First-principles data

Within PET-MAD-S 1.6 (machine-learned potential), neutral hydrogen at an interstitial site in C49 hafnium disilicide (Hf-rich limit, 30-atom supercell) is found to have a defect formation energy of 1.04 eV.

Within PBE+D3(BJ), a tantalum dopant on a molybdenum site in 2H-molybdenum disulphide (space group P6₃/mmc) (substitution level 1/8) is found to have a lattice constant a of 3.176 Å, a lattice constant c of 11.92 Å, a mean distance from the doped site to its 6 nearest neighbours of 2.430 Å and a change in volume per atom of 0.482 %.

ordered K₀.₂₅Na₀.₇₅ (space group Fm3̄m) was studied in DFT (PBE), where its density equals 1.009 g/cm³, its mean distance to the nearest neighbour equals 3.866 Å, its lattice constant a equals 8.928 Å, its mean distance from Na to its 8 nearest neighbours equals 3.866 Å and its mean distance from K to its 8 nearest neighbours equals 3.866 Å.

t-hafnia was studied in DFT (PBEsol), where its energy of formation equals -3.64 eV/atom. As measured, HfO2 (monoclinic, P21/c) has a formation enthalpy of -1144.7 kJ/mol (298 K).